4H-SiC sample with 10^18.7 aluminum impurity atoms per cubic centimeter, grown at an anion share of 1 and a temperature of 1600 °C; VASP (PBEsol) (remark: in holes, at the solubility limit); log10 of the doping limit per cm³: 19.63